Calculated properties

We ran r2SCAN + Landauer transport on the asymmetric Σ3 [1-10] tilt boundary of a (110)/(114) bicrystal of bcc Mo (remark: this method missed its lab check) and found that its specific resistance is 0.886 fΩ m², its electron reflection coefficient R (mean), (110) side incidence is 49.9 %, its electron reflection coefficient R (mean), (114) side incidence is 52.8 % and its areal Landauer conductance is 0.5799 ×10¹⁵ S/m². We ran r2SCAN + Landauer transport on a junction of two fcc Ir(111) electrodes with 12.1 N atoms per nm² between them (written bottom/top, close-packed rows ∥, the two leads aligned with each other) (remark: this method missed its lab check on sharp joins of pure metals; an idealized interface) and found that its specific resistance is 1.04 fΩ m², its average electron reflection coefficient is 66.4 % and its areal Landauer conductance is 0.6363 ×10¹⁵ S/m². We ran PBEsol + Landauer transport on the Σ43 (761)[-111] symmetric tilt grain boundary in bcc W (remark: the same calculation in r2SCAN missed its lab check) and found that its specific resistance is 0.949 fΩ m², its average electron reflection coefficient is 46.0 % and its areal Landauer conductance is 0.4843 ×10¹⁵ S/m².